First-principles data

* Co3MoPt3Ti [P-4m2]: PBEsol+DMFT calculated E_g 0.00 eV